(1 0 0) BaYBi surface in I4/mmm, #139, slab thickness = 7.3 Å | GAM | density of states within about 0.2 eV of the Fermi level: 1.210 states/eV per atom
Co2BiO6 in P-31m | HSE06 | calculated band gap: 0.0 eV
SrCaGa4O8 in Imm2, #44, neutral fluorine interstitial, supercell size: 28 atoms | PBEsol+D3(BJ) | net spin moment of the cell: 1 μB | largest spin moment on one atom: 0.410 μB
AuAgF6 in P312, #149, oxygen-for-fluorine substitution, 1/18 substitution | HSE06 | calculated widest gap near the Fermi level: 2.102 eV | calculated gap between filled and empty levels: 2.102 eV | net spin moment of the cell: 1 μB | largest spin moment on one atom: 0.674 μB
(11-20) LaAuAs surface in P63/mmc, #194, slab thickness = 8.8 Å | PBEsol | work function: 3.9 eV
Ti3FeIr2 in P4/mmm, (110) surface, 10.3 Å film | HSE06 | calculated band gap: 0.0 eV
(11-20) BaLaPd2Ga2 surface in P-3m1, #164, slab thickness = 4.5 Å | BEEF-vdW (remark: doubtful: it includes the strain energy of another functional's geometry) | surface energy: 0.8 J/m²
(0 1 0) USi surface in Pnma, #62, slab thickness = 5.2 Å | PBEsol+SOC | density of states within about 0.2 eV of the Fermi level: 2.381 states/eV per atom | largest spin moment on one atom: 1.329 μB | largest orbital moment on one atom, in size: 1.034 μB